Ba2Ag2NiO2Se2 in I4/mmm, #139, (103) surface plane, top layer a half layer of OSe2, then BaAg
functional: r2SCAN
ESS − EV (filled surface states): 0.14 eV
isotropic surface stress f (tensile positive): -0.8 N/m

As2SeS2 in P21/c, #14, substitutional Ge on the As site, on the 4e position, fractional coordinates 0.29, 0.67, 0.98
functional: r²SCAN+rVV10 with HSE06 band edges
zero-phonon energy for electron capture at a centre of charge 0: 1.07 eV
reorganization energy for electron capture by the q = 0 defect: 0.35 eV
mean phonon energy of the q → q − 1 electron-capture transition with q = 0: 30 meV
Huang–Rhys factor (lower bound) for electron capture in the 0 charge state: 11.8
classical electron capture barrier for charge state 0: 0.37 eV
peak photon energy emitted if electron capture by the 0 charge state is radiative: 0.72 eV

moganite (silica), substitutional Al on the Si site, at (0.17, 0.25, 0.15), Wyckoff 8f
functional: r²SCAN with HSE06 band edges
remark: further charges may be stable
(0/-) defect level above the top of the valence band: 2.55 eV
(0/-) defect level below the bottom of the conduction band: 5.23 eV

SrCuSF in P4/nmm, #129, (101) surface plane, top layer S, then CuF
functional: r2SCAN
displacement of surface sulfur atoms away from the middle of the slab: -0.12 Å